When Ni(OH)2 (P-3m1) is measured, the formation enthalpy is -129.1 kcal/mol (298 K, EMF and calorimetry).
Q: What does r2SCAN+U+rVV10 give for nickel dihydroxide (Cm)?
A: The formation enthalpy is -1.2 eV/atom.

Q: What does HSEsol give for InYS2 (R-3m)?
A: The volume is 25 A^3/atom.